When InHg₂AgSe₄ [I4̄2m] is calculated with PET-MAD-S 1.6 (machine-learned potential), the elastic constant C44 is 15.44 GPa, the highest zone-centre vibration of the computed cell is 196.6 cm⁻¹, the Poisson's ratio (Hill average) is 0.396, the longitudinal speed of sound in a polycrystal is 3.011 km/s, the transverse speed of sound in a polycrystal is 1.251 km/s and the elastic Debye temperature is 137.4 K. When Al₂ScLa (110) [P4/mmm] (film 10.0 angstroms in thickness) is calculated with r²SCAN, the mean distance to the nearest neighbour is 3.005 Å, the distance between the film's outermost nuclei is 8.212 Å and the shortest distance between two atoms is 2.894 Å. We ran PBEsol on Cd_Ga in GaIrFe₆ [R3̄m] (substitution level 1/4) and found that its lattice constant a is 4.089 Å, its lattice constant c is 19.96 Å, its mean distance from the doped site to its 8 nearest neighbours is 2.562 Å and its change in volume per atom is 1.657 %. We ran optB86b-vdW on a neutral Ge-on-Ag antisite (site 1 of 2) in Ag2GaGeTe4 [I-4] (32-atom cell, from the pure elements) (remark: doubtful: it includes the strain energy of another functional's geometry) and found that its defect formation energy is 0.92 eV. When CuGd₂O₄ [I4/mmm] is calculated with HISS, the computed band gap is 0.00 eV. Measurements on it find an optical gap of 1.36 eV. When In2Ga4Te5Se [Cm] is calculated with rVV10, the bulk modulus is 24 GPa. When Cu₈Co (001) [I4/mmm] (film 5.3 angstroms in thickness) is calculated with PBEsol, the net moment is 0.15 μB per atom. When As_P (site 3 of 4) in Al₃Ga₂P₄Sb [Imm2] (substitution level 1/12) is calculated with rev-vdW-DF2, the computed widest gap near the Fermi level is 0.822 eV and the computed gap between filled and empty levels is 0.822 eV.